DFT results

r2SCAN meta-GGA run on Cu4As (I4/m) finished: mean atomic volume = 12.5 Å³/atom
r2SCAN+U run on BaNi(PO4)2 (P-3) finished: absolute value of eQV_zz/h at the nickel nucleus = 4.90 MHz, highest ν_NQR(Ni) = 2.45 MHz, EFG V_zz (P) = -1.35 ×10²¹ V/m², (V_xx − V_yy)/V_zz at the P site = 0.00
r2SCAN+rVV10 run on Be4(P2S6)3 (C2/m) finished: calculated bandgap energy = 2.00 eV
r2SCAN meta-GGA run on Ag9In2Sn (P4/mmm), Sn-119 Mossbauer data finished: isomeric shift of Sn referred to CaSnO3 or SnO2 = 2.11 mm/s, Mössbauer quadrupole splitting of tin = -0.12 mm/s
r2SCAN meta-GGA run on Cu2MnCr3Se8 (R-3m) finished: bulk modulus = 78 GPa
r2SCAN meta-GGA run on DyPN2 (Pmmn) finished: hole eff. mass (c direction) = 0.33 m_0, hole effective mass along [010] = 1.5 m_0, hole effective mass along the a axis = 1.6 m_0
r2SCAN meta-GGA run on Rb2KCdF5 (Immm) finished: absolute value of eQV_zz/h at the potassium nucleus = 2.11 MHz, highest ν_NQR(K) = 1.16 MHz, EFG V_zz (Cd) = 0.98 ×10²¹ V/m², (V_xx − V_yy)/V_zz at the Cd site = 0.42
r2SCAN meta-GGA run on CaMo2B6 (Immm) finished: mean Bader basin volume V_Bader of Ca = 12.2 Å^3, mean Bader basin volume V_Bader of Mo = 12.7 Å^3, mean Bader basin volume V_Bader of B = 9.3 Å^3